compound; space group; case; functional; remark; result
In3NAs2; P3m1; at 3 GPa; HSE; -; density of states within about 0.4 eV of the Fermi energy 0.070 states/eV per atom
TaMo3Se8; P-6m2; +1.6% biaxial strain in the (0001) plane, other dimensions held; LDA+SOC; -; density of states within about 0.4 eV of the Fermi energy 0.202 states/eV per atom
SnMoS2Te2; #187; -; LDA; without LO-TO splitting; top zone-centre optical mode 329 cm⁻¹
GeSi7; #8; -0.8% biaxial strain in the (010) plane; r²SCAN; -; "reciprocal of the direction-averaged inverse hole effective mass 0.213 m_e; E_strain 1.840 meV per atom; avg. in-plane stress (+ = tension) -1.777 GPa"
Au6In2Bi; #12; -; r²SCAN; -; cell volume per atom 20.4 Å3/atom
ScAgCd2; #225; -; GGA-PBEsol; without LO-TO splitting; top zone-centre optical mode 213 cm⁻¹
Zr3SiP; #63; -; HSE; -; calculated VBM–CBM gap 0.00 eV
Ce2PdIn8; #123; at 4 GPa; GGA-PBEsol; -; magnetization M 0.09 μB per atom
HfZr2Mn3; #164; spins ferromagnetic; LDA; -; "spin polarisation near the Fermi level -55.89 %; maximum site-projected spin moment 1.154 μ_B"
Zr4Pd5In; #123; -1% uniaxial strain along [110]; GGA-PBEsol; -; cell volume per atom 18.0 Å3/atom
Cs2MoBr5I; #107; -0.75% biaxial strain in the (001) plane; PBEsol+DMFT; -; "maximum long-time d-shell magnetic moment in the paramagnetic phase 1.916 μ_B; maximum instantaneous local moment of a d shell 2.363 μ_B; quasiparticle mass renormalization 3.155"
Y5SiS4; #87; -; PET-OMAD-S (machine-learned potential); -; softest optical mode frequency at q = 0 (negative if unstable) 105.3 cm⁻¹